Ge_P-doped InAlP2 (P-4m2) at 6.25% site fraction, 1.4×10²¹ Ge/cm³, ordered alloy, periodic array of neutral dopants, at the undoped r2SCAN lattice, no spin-orbit coupling by HSE06 on r²SCAN geometries (remark: not checked against measurements; its carriers are neither clearly free nor bound; the valence band edge is ill-defined) → theoretical first moment of the minority-spin Ge p-derived in-gap band, measured from the VBM 0.56 eV, theoretical minority-spin Ge p gap-level bottom above the VBM 0.45 eV, theoretical E_top(Ge p, minority spin, in gap) − E_VBM 0.71 eV, percent occupancy of the minority-spin Ge p level in the forbidden gap 0.0 %, share on Ge of the minority-spin Ge p level in the gap 27 %